[PBEsol] TaZrCN (space group P3m1, No. 156), ε = +2.4% along [1-100], all other strain components zero: ⟨dNN⟩ = 2.264 angstrom, shortest bond length from N to its first coordination sphere = 2.256 angstrom, largest N–ligand distance in the first coordination shell = 2.350 angstrom
[PBEsol] CrMoN2 (space group Pmm2, No. 25): unit cell dimension a = 2.705 angstrom, cell parameter along the b axis = 2.765 angstrom, c lattice constant = 4.759 angstrom, density = 8.208 g/cc, ⟨dNN⟩ = 2.074 angstrom, shortest bond length from N to its first coordination sphere = 2.061 angstrom